Calculated properties

* Mo2SbAs3O12 [No. 6]: r²SCAN bulk elastic modulus 47 GPa
* Dy5Ru2Bi [No. 140]: r²SCAN bulk elastic modulus 59 GPa
* Sc3TaN4 [No. 65]: r²SCAN bulk elastic modulus 248 GPa
* PtGeTe [No. 198]: r²SCAN bulk elastic modulus 121 GPa
* LiSnCl3 [R3c]: r²SCAN bulk elastic modulus 13 GPa
* Sc2V4O9 [No. 165]: r²SCAN bulk elastic modulus 204 GPa
* Sc3CuGa2 [P-3m1]: r²SCAN bulk elastic modulus 89 GPa
* La2PtCu3 [Imm2]: r²SCAN bulk elastic modulus 84 GPa
* hexagonal WC: r²SCAN bulk elastic modulus 404 GPa; vs experiment: bulk modulus = 383 GPa (ceramic, hot-pressed, 2.8 wt% W2C, about 1% porosity)
* RhIn2Si2 [C2/m]: r²SCAN bulk elastic modulus 98 GPa
* Tm6Pd2Al [No. 71]: r²SCAN bulk elastic modulus 68 GPa
* ZnNiGe2O6 [No. 146]: r2SCAN+U bulk elastic modulus 206 GPa
* post-perovskite CaPtO3: r²SCAN bulk elastic modulus 170 GPa
* TaTc [No. 221]: r²SCAN bulk elastic modulus 274 GPa
* Ag2CdSiSeS3 [No. 8]: r2SCAN+rVV10 bulk elastic modulus 60 GPa
* Mg2Sn3O8 [No. 186]: r2SCAN+U bulk elastic modulus 132 GPa
* Ba3Al3Si2 [P63/mmc]: r²SCAN bulk elastic modulus 46 GPa
* Rb2AgTbCl6 [No. 225]: r2SCAN+rVV10 bulk elastic modulus 32 GPa
* Cd(H2PO2)2 [No. 15]: r2SCAN+rVV10 bulk elastic modulus 25 GPa
* ZnIn2SnO6 [No. 146]: r²SCAN bulk elastic modulus 179 GPa
* dehydrated dioptase (CuSiO3): r2SCAN+U bulk elastic modulus 89 GPa
* Sc2MgHg [No. 225]: r2SCAN+rVV10 bulk elastic modulus 71 GPa
* Pd2AgAl [No. 123]: r²SCAN bulk elastic modulus 147 GPa
* Ti2SnSi3 [No. 20]: r²SCAN bulk elastic modulus 126 GPa
* LiSb2Te4 [R-3m]: r2SCAN+rVV10 bulk elastic modulus 33 GPa
* Mg3Ir2P2 [C2/m]: r²SCAN bulk elastic modulus 81 GPa
* K2NaMnO4 [No. 70]: r2SCAN+U bulk elastic modulus 44 GPa
* beta-NaGaO2: r²SCAN bulk elastic modulus 82 GPa
* LaPdSn [Pnma]: PBEsol bulk elastic modulus 87 GPa
* Dy3Co2Ge4 [C2/m]: r²SCAN bulk elastic modulus 100 GPa
* orthorhombic LiInS2: r²SCAN bulk elastic modulus 40 GPa
* Ba2Ni3N2 [Aea2]: PBEsol bulk elastic modulus 83 GPa